{"formula": "Ag2HgSnTe2Se2", "sg": "P1", "xc": "r2SCAN+rVV10", "volume [Å³ per atom]": 30.3}
{"formula": "Ti5Ga3Al", "sg": "P63/mcm", "xc": "DFT (r2SCAN)", "formation energy [eV per atom]": -0.46}
{"formula": "Sr3Ga2N4", "sg": "Pnna", "xc": "hybrid DFT (HSE06)", "calculated band gap [eV]": 2.81}
{"formula": "ZrO2", "sg": "Pca21", "xc": "an optimally tuned hybrid (PBE-based, with a spin-orbit correction)", "calculated excess of the least direct gap over the band gap, by the optimally tuned hybrid [eV]": 0.15}